Calculated properties

Nb2Ru (P-3m1, trigonal)
functional: DFT-HSE06
lowest optical-branch frequency at the BZ center (negative for an imaginary mode): 184.5 cm⁻¹

NbPd2 (Immm)
functional: DFT-r2SCAN
lowest optical-branch frequency at the BZ center (negative for an imaginary mode): 133.6 cm⁻¹
e-ph coupling constant: 0.394
electron mean free path at 300 K: 8.046 nm

CoGe2 (Cmce, orthorhombic), (001) biaxial strain, ε = -1.5%
functional: DFT-r2SCAN
lowest optical-branch frequency at the BZ center (negative for an imaginary mode): 120.8 cm⁻¹

ScIrGa (P-6m2, hexagonal)
functional: PET-MAD-S 1.6 (machine-learned potential)
lowest optical-branch frequency at the BZ center (negative for an imaginary mode): 106.5 cm⁻¹

YTa2Ge2 (I4/mmm)
functional: MACE-MPA-0 (machine-learned potential)
lowest optical-branch frequency at the BZ center (negative for an imaginary mode): 86.22 cm⁻¹

ordered GaP0.2As0.2Sb0.6 (R3m, rhombohedral), uniaxially strained by +0.5% along [11-20]
functional: DFT-r2SCAN
lowest optical-branch frequency at the BZ center (negative for an imaginary mode): 37.43 cm⁻¹

ScLiSSe (R3m, rhombohedral)
functional: DFT-PBEsol
lowest optical-branch frequency at the BZ center (negative for an imaginary mode): 118.8 cm⁻¹

Ga2B2P3Sb (R3m, rhombohedral), cell parameters taken from Al2B2P3Sb
functional: DFT-PBEsol
lowest optical-branch frequency at the BZ center (negative for an imaginary mode): 68.34 cm⁻¹

W3Te5Se (Cm, monoclinic), cell parameters taken from W3Te5S
functional: r²SCAN+rVV10
lowest optical-branch frequency at the BZ center (negative for an imaginary mode): 35.06 cm⁻¹

ZnSnCl6 (R-3, rhombohedral), cell parameters taken from CdSnCl6
functional: DFT-HSE06
lowest optical-branch frequency at the BZ center (negative for an imaginary mode): 13.66 cm⁻¹

CdAs2PbO6 (R3, rhombohedral)
functional: DFT-PBEsol
lowest optical-branch frequency at the BZ center (negative for an imaginary mode): 58.47 cm⁻¹
mean high-frequency relative permittivity: 4.849
long-wavelength index of refraction (isotropic average): 2.202

Li4OI2 (I4/mmm, tetragonal)
functional: DFT (LDA)
lowest optical-branch frequency at the BZ center (negative for an imaginary mode): 67.67 cm⁻¹
mean high-frequency relative permittivity: 4.345
long-wavelength index of refraction (isotropic average): 2.085
birefringence Δn (ne − no): -0.003

Zr2Nb2CO3 (Cmmm, orthorhombic)
functional: DFT-PBEsol
lowest optical-branch frequency at the BZ center (negative for an imaginary mode): -233.1 cm⁻¹

BaCoPtP2 (I-4m2, tetragonal), cell parameters taken from BaCoNiP2
functional: DFT-HSE06
remark: doubtful
lowest optical-branch frequency at the BZ center (negative for an imaginary mode): 102.0 cm⁻¹

Ti4HfC4 (I4/m, tetragonal)
functional: DFT-r2SCAN
lowest optical-branch frequency at the BZ center (negative for an imaginary mode): 148.3 cm⁻¹

Ga4PAs3 (Pmm2)
functional: DFT-PBEsol
lowest optical-branch frequency at the BZ center (negative for an imaginary mode): 71.22 cm⁻¹
average lattice thermal conductivity at 300 K: 30.85 W/m·K
κl,avg (300 K, no isotope scattering): 31.36 W/m·K

CsRbNaAlH6 (F-43m, cubic), (001) biaxial strain, ε = -1%
functional: DFT-PBEsol
lowest optical-branch frequency at the BZ center (negative for an imaginary mode): 85.84 cm⁻¹
mean high-frequency relative permittivity: 3.731
long-wavelength index of refraction (isotropic average): 1.932
birefringence Δn (ne − no): 0.006

ordered Hf0.25Zr0.75Se1.5Te0.5 (P3m1, trigonal), (0001) biaxial strain, ε = -1.5%
functional: rVV10
lowest optical-branch frequency at the BZ center (negative for an imaginary mode): 16.12 cm⁻¹

Al3AsSb2 (P6_3mc, hexagonal)
functional: DFT-PBEsol
lowest optical-branch frequency at the BZ center (negative for an imaginary mode): 32.61 cm⁻¹
average lattice thermal conductivity at 300 K: 22.98 W/m·K
phonon thermal conductivity perpendicular to the c-axis at 300 K: 25.99 W/m·K
c-axis component of the lattice thermal conductivity tensor at 300 K: 16.97 W/m·K
κl,avg (300 K, no isotope scattering): 23.28 W/m·K

YZrCu2Ge2 (P-6m2)
functional: PET-MAD-S 1.6 (machine-learned potential)
lowest optical-branch frequency at the BZ center (negative for an imaginary mode): 82.71 cm⁻¹

Zr4CN3 (P-3m1, trigonal)
functional: DFT-PBEsol
lowest optical-branch frequency at the BZ center (negative for an imaginary mode): 115.0 cm⁻¹
phonon-limited basal-plane resistivity at 300 K: 29.71 micro-ohm cm
c-axis electron-phonon resistivity at 300 K: 11.12 micro-ohm cm
e-ph coupling constant: 0.391
electron mean free path at 300 K: 8.211 nm

Cd2SSe (Pmm2)
functional: DFT-PBEsol
lowest optical-branch frequency at the BZ center (negative for an imaginary mode): 31.51 cm⁻¹
average lattice thermal conductivity at 300 K: 6.792 W/m·K
κl,avg (300 K, no isotope scattering): 6.948 W/m·K

MoReS3Se (P3m1)
functional: rVV10
lowest optical-branch frequency at the BZ center (negative for an imaginary mode): 25.36 cm⁻¹

ordered Sc0.25In0.25Al0.5N (R-3m, rhombohedral)
functional: PET-OMat-S+D3(BJ) (machine-learned potential)
lowest optical-branch frequency at the BZ center (negative for an imaginary mode): 114.2 cm⁻¹
average lattice thermal conductivity at 300 K: 11.53 W/m·K
phonon thermal conductivity perpendicular to the c-axis at 300 K: 12.92 W/m·K
c-axis component of the lattice thermal conductivity tensor at 300 K: 8.758 W/m·K
κl,avg (300 K, no isotope scattering): 11.54 W/m·K